Computed values

Calculations on BiRuTaO7 [P6_3mc] with r2SCAN+rVV10 yield a formation energy from the elements of -1.67 eV/atom.